Simulation summary

Within r2SCAN meta-GGA, Br2Cl4K2Te in I4/mmm, No. 139 is found to have an electron effective mass of 0.51 electron masses.
Within HSE06 hybrid DFT, As4B5Sb in R3m, No. 160 is found to have an electron effective mass of 0.29 electron masses.
Within r2SCAN meta-GGA, GaAl6NAs6 in Cm is found to have an electron effective mass of 0.18 electron masses.
lithium thiogallate (LiGaS2) in I-42d, No. 122 was studied in GGA-PBEsol, where its electron effective mass equals 0.33 electron masses.
As3BrCl14 in I4/m, No. 87 was studied in GGA-PBEsol, where its electron effective mass equals 0.38 electron masses.
PbSSrTe in R3m, No. 160 was studied in DFT-LDA, where its electron effective mass equals 0.19 electron masses.
Cd2Pb3S5 in I4/mmm, No. 139 ((100) in-plane biaxial strain of +1.5%) was studied in r2SCAN+rVV10, where its electron effective mass equals 0.26 electron masses.
Within GGA-PBEsol, NaAgTa2N4 in P1 (at 2 GPa) is found to have an electron effective mass of 0.53 electron masses.
Within GGA-PBEsol, AgLuO2 in P6_3/mmc, No. 194 (shear strain of +3.38% between the [0001] and [1-100] directions) is found to have an electron effective mass of 0.50 electron masses.
Within r2SCAN meta-GGA, CaGe2MgP4 in I-4, No. 82 is found to have an electron effective mass of 0.26 electron masses.
Within HSE06+D3, Hf2S2Se4Sn in P3m1, No. 156 (at 3 gigapascals) is found to have an electron effective mass of 0.41 electron masses.
Pb2ZrO4 in I4/mmm was studied in GGA-PBEsol, where its electron effective mass equals 0.38 electron masses.
Within DFT-LDA, C14H8Se2 in P2_1/c, No. 14 ((100) in-plane biaxial strain of -1%) is found to have an electron effective mass of 2.17 electron masses.
nitrogen (N) in P-1, No. 2 (at 1 gigapascals) was studied in rev-vdW-DF2, where its electron effective mass equals 1.15 electron masses.
Within GGA-PBEsol, Al5As4In2P3 in R3m, No. 160 (at 2 gigapascals) is found to have an electron effective mass of 0.33 electron masses.
AsPSnZn in I2_12_12_1, No. 24 (uniaxial strain ε = +1.2% along [100]) was studied in GGA-PBEsol (remark: doubtful: the gap is so narrow that the bands may be inverted), where its electron effective mass equals 0.03 electron masses.
GeO4Si in C2, No. 5 was studied in GGA-PBEsol, where its electron effective mass equals 0.57 electron masses.
Sn4Cd4Te3Se5 in Cmm2 was studied in r2SCAN+rVV10, where its electron effective mass equals 0.24 electron masses.
Ga2InN5Sc2 in I4mm, No. 107 was studied in SOGGA11, where its electron effective mass equals 0.30 electron masses.
Within r2SCAN meta-GGA, CaI6InPbTl in R3, No. 146 (remark: doubtful) is found to have an electron effective mass of 0.87 electron masses.
Lu2Cu2SrPbS6 in Amm2 (+1.5% uniaxial strain along [100]) was studied in HISS (remark: doubtful), where its electron effective mass equals 0.59 electron masses.
Within DFT-LDA, C6H11F6N2P in P2_1/c, No. 14 (at 2 gigapascals) is found to have an electron effective mass of 3.46 electron masses.
Experimentally, WO3 (P21/c) has an electron mass of 0.9 m_e (298 K, approximate value). Within TASK, orthorhombic tungsten trioxide in Pbcn, No. 60 is found to have an electron effective mass of 0.43 electron masses.
GeHf2O8Si in Cmmm, No. 65 was studied in HSE06 hybrid DFT, where its electron effective mass equals 0.43 electron masses.
C14H4Se12 in P-1, No. 2 was studied in rVV10, where its electron effective mass equals 2.30 electron masses.
Within rev-vdW-DF2, AlGa3Se3Te in P3m1, No. 156 (at 2 gigapascals) is found to have an electron effective mass of 0.38 electron masses.
Within PBEsol+D3, gamma-germanium nitride in Fd-3m, No. 227 is found to have an electron effective mass of 0.39 electron masses.
Within TM, B8P6SbAs in Amm2 (-3.6% uniaxial strain along [001], other dimensions held) is found to have an electron effective mass of 0.29 electron masses.
Within GLLB-SC, Föppl-structure lithium peroxide (uniaxial strain ε = +1.5% along [1-100]) is found to have an electron effective mass of 1.00 electron masses.
Within TPSS, Y2ScAlO6 in R-3 is found to have an electron effective mass of 0.84 electron masses.
Mg4SeTe4Zn in Cm, No. 8 ((001) in-plane biaxial strain of +1.5%) was studied in HSE06 hybrid DFT, where its electron effective mass equals 0.18 electron masses.
Within GGA-PBEsol, Ba2La2S5 in Ima2 is found to have an electron effective mass of 0.67 electron masses.